PET-OMat-S (machine-learned potential) run on Rb2KAg3Sb2 (space group R-3m, rhombohedral) finished: c44 = 5.67 GPa, isotropic Poisson ratio (VRH) = 0.372, speed of sound (longitudinal, polycrystalline) = 2.202 km s⁻¹, polycrystalline transverse sound velocity = 0.993 km s⁻¹, θ_D^el = 102.2 K
GFN1-xTB (tight binding) run on Al3PAs2 (space group P-3m1, trigonal) finished: c44 = 59.03 GPa, isotropic Poisson ratio (VRH) = 0.314, speed of sound (longitudinal, polycrystalline) = 5.658 km s⁻¹, polycrystalline transverse sound velocity = 2.950 km s⁻¹, θ_D^el = 384.4 K
PET-MAD-S 1.6+D3(BJ) (machine-learned potential) run on CaMgSn2P4 (space group I-4, tetragonal) finished: c44 = 28.02 GPa, isotropic Poisson ratio (VRH) = 0.362, speed of sound (longitudinal, polycrystalline) = 4.663 km s⁻¹, polycrystalline transverse sound velocity = 2.170 km s⁻¹, θ_D^el = 244.0 K
PET-OMAD-S (machine-learned potential) run on TaTcIrIn (space group P42/mmc) finished: c44 = 113.6 GPa, isotropic Poisson ratio (VRH) = 0.313, speed of sound (longitudinal, polycrystalline) = 4.917 km s⁻¹, polycrystalline transverse sound velocity = 2.568 km s⁻¹, θ_D^el = 339.2 K
PET-OMat-S (machine-learned potential) run on Ta2CoNiSi2 (space group R-3m, rhombohedral) finished: c44 = 75.03 GPa, isotropic Poisson ratio (VRH) = 0.331, speed of sound (longitudinal, polycrystalline) = 5.092 km s⁻¹, polycrystalline transverse sound velocity = 2.561 km s⁻¹, θ_D^el = 343.6 K
MACE-MPA-0 (machine-learned potential) run on V3Cr4 (space group R-3, rhombohedral) finished: c44 = 132.6 GPa, isotropic Poisson ratio (VRH) = 0.331, speed of sound (longitudinal, polycrystalline) = 7.358 km s⁻¹, polycrystalline transverse sound velocity = 3.701 km s⁻¹, θ_D^el = 534.1 K
MACE-MPA-0+D3(BJ) (machine-learned potential) run on InAlO3 (space group R3c, rhombohedral) finished: c44 = 91.20 GPa, isotropic Poisson ratio (VRH) = 0.267, speed of sound (longitudinal, polycrystalline) = 7.022 km s⁻¹, polycrystalline transverse sound velocity = 3.959 km s⁻¹, θ_D^el = 602.2 K
SevenNet-l3i5 (machine-learned potential) run on Ag3Co3Al (space group R3m, rhombohedral) finished: c44 = 21.64 GPa, isotropic Poisson ratio (VRH) = 0.380, speed of sound (longitudinal, polycrystalline) = 4.300 km s⁻¹, polycrystalline transverse sound velocity = 1.892 km s⁻¹, θ_D^el = 260.9 K
PET-OMat-S (machine-learned potential) run on W2Cr3N5 (space group P-6m2, hexagonal) finished: c44 = 68.24 GPa, isotropic Poisson ratio (VRH) = 0.219, speed of sound (longitudinal, polycrystalline) = 5.847 km s⁻¹, polycrystalline transverse sound velocity = 3.507 km s⁻¹, θ_D^el = 549.9 K
SevenNet-0 (machine-learned potential) run on Y3Pt2Ni3 (space group P-62m) finished: c44 = 38.47 GPa, isotropic Poisson ratio (VRH) = 0.387, speed of sound (longitudinal, polycrystalline) = 4.181 km s⁻¹, polycrystalline transverse sound velocity = 1.792 km s⁻¹, θ_D^el = 226.4 K
MACE-MPA-0 (machine-learned potential) run on YFe2Al2 (space group I4/mmm, tetragonal) finished: c44 = 57.79 GPa, isotropic Poisson ratio (VRH) = 0.276, speed of sound (longitudinal, polycrystalline) = 5.711 km s⁻¹, polycrystalline transverse sound velocity = 3.177 km s⁻¹, θ_D^el = 412.8 K
SevenNet-0 (machine-learned potential) run on CsCuF4 (space group P4/mmm, tetragonal) finished: c44 = 14.51 GPa, isotropic Poisson ratio (VRH) = 0.295, speed of sound (longitudinal, polycrystalline) = 4.019 km s⁻¹, polycrystalline transverse sound velocity = 2.167 km s⁻¹, θ_D^el = 283.3 K
PET-OMat-S+D3(BJ) (machine-learned potential) run on Ba3As2Sb (space group P-62m, hexagonal) finished: c44 = 17.04 GPa, isotropic Poisson ratio (VRH) = 0.327, speed of sound (longitudinal, polycrystalline) = 3.058 km s⁻¹, polycrystalline transverse sound velocity = 1.552 km s⁻¹, θ_D^el = 154.1 K
MACE-MPA-0 (machine-learned potential) run on Ir4Cu (space group I4/m, tetragonal) finished: c44 = 165.5 GPa, isotropic Poisson ratio (VRH) = 0.320, speed of sound (longitudinal, polycrystalline) = 5.164 km s⁻¹, polycrystalline transverse sound velocity = 2.655 km s⁻¹, θ_D^el = 367.7 K
PBEsol run on LiSr2RuO6 (space group I4/m, tetragonal) (remark: doubtful) finished: c44 = 28.21 GPa, isotropic Poisson ratio (VRH) = 0.331, speed of sound (longitudinal, polycrystalline) = 5.215 km s⁻¹, polycrystalline transverse sound velocity = 2.623 km s⁻¹, θ_D^el = 386.1 K
SevenNet-0+D3(BJ) (machine-learned potential) run on NaZnCoH6 (space group P312, trigonal) finished: c44 = 15.12 GPa, isotropic Poisson ratio (VRH) = 0.338, speed of sound (longitudinal, polycrystalline) = 4.386 km s⁻¹, polycrystalline transverse sound velocity = 2.169 km s⁻¹, θ_D^el = 353.8 K